## isolated neutral Rb–Cs diatomic system, lowest electronic state found, relative to the separated-atom limit
scalar-relativistic Hartree-Fock results
remark: not checked against measurements
V(r = 0.8 Å): 629.2 eV
V(r = 0.9 Å): 408.7 eV
V(r = 1 Å): 279.4 eV
V(r = 1.1 Å): 197.3 eV
V(r = 1.2 Å): 141.8 eV
V(r = 1.3 Å): 103.2 eV

## an isolated pair of neutral Mg and V atoms, lowest electronic state found, relative to the separate atoms
scalar-relativistic CCSD(T) results
remark: not checked against measurements
V(r = 0.15 Å): 9676.4 eV
V(r = 0.2 Å): 5525.4 eV
V(r = 0.25 Å): 3472.0 eV
V(r = 0.3 Å): 2360.5 eV
V(r = 0.35 Å): 1657.9 eV
V(r = 0.4 Å): 1154.3 eV

## isolated neutral Ne–Tl diatomic system, lowest electronic state found, relative to the separated-atom limit
scalar-relativistic MP2 results
remark: not checked against measurements; lacks spin-orbit coupling, which matters here
V(r = 0.9 Å): 163.6 eV
V(r = 1 Å): 106.2 eV
V(r = 1.1 Å): 69.59 eV
V(r = 1.2 Å): 44.85 eV
V(r = 1.3 Å): 29.04 eV
V(r = 1.4 Å): 18.96 eV

## isolated neutral Sc–Sr diatomic system, lowest electronic state found, relative to the separated-atom limit
scalar-relativistic LDA results
remark: not checked against measurements
V(r = 2 Å): 2.295 eV
V(r = 2.2 Å): 0.822 eV
V(r = 2.4 Å): 0.141 eV
V(r = 2.6 Å): -0.159 eV
V(r = 2.8 Å): -0.497 eV
V(r = 3 Å): -0.635 eV

## an isolated pair of neutral Al and Hf atoms, lowest electronic state found, relative to the separate atoms
scalar-relativistic PBE0 results
remark: not checked against measurements; lacks spin-orbit coupling, which matters here
V(r = 0.9 Å): 173.8 eV
V(r = 1 Å): 114.1 eV
V(r = 1.1 Å): 75.06 eV
V(r = 1.2 Å): 49.19 eV
V(r = 1.3 Å): 32.24 eV
V(r = 1.4 Å): 21.24 eV

## isolated neutral Ne–Re diatomic system, lowest electronic state found, relative to the separated-atom limit
scalar-relativistic MP2 results
remark: not checked against measurements
V(r = 0.25 Å): 7167.8 eV
V(r = 0.3 Å): 4593.7 eV
V(r = 0.6 Å): 594.1 eV
V(r = 0.7 Å): 335.2 eV
V(r = 0.8 Å): 199.2 eV

## an isolated pair of neutral F and V atoms, lowest electronic state found, relative to the separate atoms
scalar-relativistic r2SCAN results
remark: not checked against measurements
V(r = 0.125 Å): 10248.5 eV
V(r = 0.15 Å): 7467.1 eV
V(r = 0.2 Å): 4286.7 eV
V(r = 0.25 Å): 2660.7 eV
V(r = 0.3 Å): 1767.0 eV
V(r = 0.35 Å): 1240.4 eV

## an isolated pair of neutral Be atoms, lowest electronic state found, relative to the separate atoms
scalar-relativistic Hartree-Fock results
remark: not checked against measurements
V(r = 0.25 Å): 331.9 eV
V(r = 0.3 Å): 230.9 eV
V(r = 0.35 Å): 164.7 eV
V(r = 0.4 Å): 120.2 eV
V(r = 0.45 Å): 89.85 eV
V(r = 0.5 Å): 68.77 eV

## isolated neutral Si–K diatomic system, lowest electronic state found, relative to the separated-atom limit
scalar-relativistic Hartree-Fock results
remark: not checked against measurements
V(r = 1.6 Å): 10.20 eV
V(r = 1.8 Å): 5.922 eV
V(r = 2 Å): 3.552 eV
V(r = 2.2 Å): 1.503 eV
V(r = 2.4 Å): 0.201 eV
V(r = 2.6 Å): -0.549 eV

## isolated neutral Ar–Rh diatomic system, lowest electronic state found, relative to the separated-atom limit
scalar-relativistic LDA results
remark: not checked against measurements
V(r = 2 Å): -0.110 eV
V(r = 2.2 Å): -0.594 eV
V(r = 2.4 Å): -0.591 eV
V(r = 2.6 Å): -0.454 eV
V(r = 2.8 Å): -0.328 eV
V(r = 3 Å): -0.173 eV

## isolated neutral Xe–Ba diatomic system, lowest electronic state found, relative to the separated-atom limit
scalar-relativistic MP2 results
remark: not checked against measurements
V(r = 0.9 Å): 544.5 eV
V(r = 1 Å): 365.3 eV
V(r = 1.1 Å): 254.2 eV
V(r = 1.2 Å): 182.1 eV
V(r = 1.3 Å): 133.0 eV
V(r = 1.4 Å): 98.28 eV

## an isolated pair of neutral Mg and Pb atoms, lowest electronic state found, relative to the separate atoms
scalar-relativistic PBE0 results
remark: not checked against measurements
V(r = 0.6 Å): 829.2 eV
V(r = 0.7 Å): 498.6 eV
V(r = 0.8 Å): 315.6 eV
V(r = 0.9 Å): 203.3 eV